Computed values

## W dissolved interstitially in amorphous silicon nitride SiN:H with 20% H, q = +3, midgap Fermi level, mean over the most stable site in each supercell
HSE06 on r2SCAN geometries results
remark: not checked against measurements; the glass is a bond-switching model; the glass settled further in some cells
incorporation energy relative to an isolated W atom: -1.39 eV

## RhSi in Pnma, Pd on Si's site
PBEsol on r2SCAN geometries results
remark: not checked against measurements
defect formation energy of dissolved Pd, chemical potentials fixed by bulk Pd and bulk Si: 3.10 eV

## NiSi in Pnma, Os on Ni's site
RPBE on r2SCAN geometries results
remark: not checked against measurements
defect formation energy of dissolved Os, chemical potentials fixed by bulk Os and bulk Ni: 0.34 eV

## Ti2AlN in P63/mmc, C trapped at a vacancy of N, C next to 6 Ti, including the vacancy's formation, C taken from CH4 with release of H2, removed N referred to the pure element
r²SCAN results
remark: not checked against measurements
dissolution energy neglecting zero-point vibrations: 3.08 eV
dissolution energy including zero-point vibrational energy: 2.53 eV

## Si1 Ti1 in Pnma, molybdenum substitutional on titanium (MoTi)
RPBE on r2SCAN geometries results
remark: not checked against measurements
defect formation energy of dissolved Mo, chemical potentials fixed by bulk Mo and bulk Ti: 0.99 eV

## Al1 N2 Ti1 in I4_1/amd, Cl bound to the Ti vacancy, Cl with 6 N, 3 Ti, 1 Al neighbours, one Al relocated from its own site to a site of Ti, energy includes forming the vacancy, μ(Cl) from Cl2(g), μ(Ti) of the removed atom from pure Ti
RPBE on rescaled r2SCAN geometries results
remark: not checked against measurements
dissolution energy neglecting zero-point vibrations: 7.90 eV
solution energy with zero-point vibrational energy (ZPVE) evaluated at the r2SCAN level: 7.95 eV

## La interstitial in a-W36Si14N50, geometry-optimized from the largest cavities, site average
RPBE on r2SCAN geometries results
remark: not checked against measurements; a learned potential made the glass; the glass settled further at some sites
heat of solution relative to bulk La: -2.17 eV

## B2 Ti1 in P6/mmm, F bound to the B vacancy, F with 3 Ti and 4 B neighbors, including B vacancy formation, chemical potentials from gaseous F2 for F and the pure element for B
RPBE on rescaled r2SCAN geometries results
remark: not checked against measurements
dissolution energy neglecting zero-point vibrations: 3.88 eV
solution energy with zero-point vibrational energy (ZPVE) evaluated at the r2SCAN level: 3.94 eV